r²SCAN+SOC predicts that hole carriers in orthorhombic CsH2PO2 (Pnma) (remark: The holes are so heavy that they may hop rather than move in bands, which the calculation assumes) has a Seebeck coefficient α for a doping density of 1e+18/cm³ at 900 K of 825 uV/K, a Seebeck coefficient α for a doping density of 1e+19/cm³ at 900 K of 626 uV/K, a Seebeck coefficient α for a doping density of 1e+20/cm³ at 900 K of 428 uV/K and a Seebeck coefficient α for a doping density of 1e+21/cm³ at 900 K of 227 uV/K.

DFT-HSE06 gives holes in NaSmS2 (R-3m) a Seebeck coefficient α for a doping density of 1e+18/cm³ at 900 K of 785 uV/K, a Seebeck coefficient α for a doping density of 1e+19/cm³ at 900 K of 586 uV/K, a Seebeck coefficient α for a doping density of 1e+20/cm³ at 900 K of 389 uV/K and a Seebeck coefficient α for a doping density of 1e+21/cm³ at 900 K of 197 uV/K.

HSE06+SOC predicts that holes in Lu3TlC (Pm-3m) has a Seebeck coefficient α for a doping density of 1e+18/cm³ at 900 K of -39 uV/K, a Seebeck coefficient α for a doping density of 1e+19/cm³ at 900 K of -36 uV/K, a Seebeck coefficient α for a doping density of 1e+20/cm³ at 900 K of -1 uV/K and a Seebeck coefficient α for a doping density of 1e+21/cm³ at 900 K of 94 uV/K.

r²SCAN+SOC gives hole carriers in triclinic C4H12F2Ga2N2O8P2 (P-1) (remark: The holes are so heavy that they may hop rather than move in bands, which the calculation assumes) a Seebeck coefficient α for a doping density of 1e+18/cm³ at 900 K of 832 uV/K, a Seebeck coefficient α for a doping density of 1e+19/cm³ at 900 K of 633 uV/K, a Seebeck coefficient α for a doping density of 1e+20/cm³ at 900 K of 435 uV/K and a Seebeck coefficient α for a doping density of 1e+21/cm³ at 900 K of 235 uV/K.